{"formula": "In2Ga2S3Se", "sg": "Cm", "case": "freestanding sheet, layer count 2", "xc": "LDA", "computed minimum direct band gap [eV]": 1.374}
{"formula": "Nb9BiS17", "sg": "R3m", "xc": "r2SCAN+D3(BJ)", "unit cell dimension a [Å]": 10.11, "c [Å]": 18.03}
{"formula": "MgAg2SnTe4", "sg": "I-42m", "xc": "HSE", "mean atomic volume [Å³ per atom]": 33.7}
{"formula": "BaMgAu2Zn", "case": "(100)-oriented slab, t ≈ 9 Å, outermost Au atoms replaced with Cd", "xc": "MVS", "DOS within ~0.2 eV of EF [states/eV per atom]": 0.604}
{"formula": "K2FeO6I", "sg": "Fm-3m", "case": "V_{O}^0 center, supercell size: 40 atoms, reference: pure elements", "xc": "LDA", "remark": "not the ground state; doubtful: it includes the strain energy of another functional's geometry", "energy of formation [eV]": 0.17}
{"formula": "SrNi2Ge2 (1 0 1) surface", "sg": "I4/mmm", "case": "slab thickness = 11.5 Å", "xc": "GGA-PBEsol", "surface energy [J m-2]": 1.19}
{"formula": "Ni8Te", "sg": "I4/mmm", "xc": "vdW-DF2", "total magnetic moment per atom [Bohr magnetons per atom]": 0.15}
{"formula": "SnPb7S2Se4Te2", "sg": "I4/mmm", "xc": "GGA-PBEsol", "mean atomic volume [Å³ per atom]": 28.9}